Within DD-r2SCAN, a complex of O on the N site and Li on the Al site in AlN (in its lowest form at each charge) (remark: the spin is unsure; not checked against measurements) is found to have a transition level above valence band (+1/0) of 1.07 eV, a pressure coefficient of the transition level's height above the valence band (+1/0) of -7 meV/GPa and a pressure coefficient of the transition level's depth below the conduction band (+1/0) of 51 meV/GPa.
Within G0W0@r2SCAN + r2SCAN relaxation energies, Sc on the C site in 3C-SiC (remark: less sure for a partly filled d or f shell; not converged with the cell's size; not checked against measurements) is found to have a transition level above valence band (+2/+1) of 1.23 eV.
Within DD-RSH-CAM, Cl on the O site in ferroelectric orthorhombic ZrO$_2$ (on the 4a site with 3 Zr + 1 O neighbours at a mean 2.23 Å) (remark: the carriers may be the host's own; this method missed its lab check) is found to have a transition level above valence band (+1/-1) of 5.60 eV and a transition level below conduction band (+1/-1) of 0.86 eV.
Interstitial Mo in monoclinic HfO2 [P21/c] (net spin 1 μB at charge -3 and 0 μB at charge -4) was studied in DD-r2SCAN (remark: one charge is never the lowest (negative U)), where its transition level above valence band (-3/-4) equals 6.16 eV and its transition level below conduction band (-3/-4) equals 0.42 eV.
Within DD-r2SCAN, interstitial Ti in beta-Si3N4 [P63/m] (net spin 3 μB at charge +1 and 2 μB at charge 0) (remark: one charge is never the lowest (negative U)) is found to have a transition level above valence band (+1/0) of 5.87 eV and a transition level below conduction band (+1/0) of 1.08 eV.
Within DD-r2SCAN, B on Si's site next to Zn on Si's site in diamond cubic Si [Fd-3m] (in its lowest form at each charge) (remark: the spin is unsure) is found to have a transition level above valence band (0/-1) of 0.23 eV, a pressure coefficient of the transition level's height above the valence band (0/-1) of -1 meV/GPa and a pressure coefficient of the transition level's depth below the conduction band (0/-1) of -16 meV/GPa.
Mn on Ga's site next to a vacancy of Ga in wurtzite GaN [P63mc] (net spin 5 μB at charge 0 and 4 μB at charge -1) was studied in DFT-HSE06 (remark: the spin is unsure), where its transition level above valence band (0/-1) equals 1.42 eV and its transition level below conduction band (0/-1) equals 1.79 eV.
When Ge (Fd-3m) is measured, the defect level above the valence band is 0.086 eV (for Co, substitutional, donor (+/0), apparent activation energy, DLTS) and the defect level below the conduction band is 0.58 eV (for Co, 300 K, donor). Co on Ge's site in diamond-cubic Ge [Fd-3m] (net spin 0 μB at charge +1 and 1 μB at charge 0) was studied in HISS (remark: may be a broken-symmetry spin state; one charge would lose its carrier to a band; this level is far from its measurements; this method missed its lab check), where its transition level above valence band (+1/0) equals -0.14 eV and its transition level below conduction band (+1/0) equals 1.20 eV.